First-principles data

Formula & Symmetry & Method & Remark & Energy of mixing from TiVO4 and HfVO4 in the I-4m2 structure [meV/atom] \\
\hline
hafnium titanium vanadium oxide HfTiV$_2$O$_8$ & C222 & DFT (PBE) & doubtful: it includes the strain energy of another functional's geometry & 0.625 \\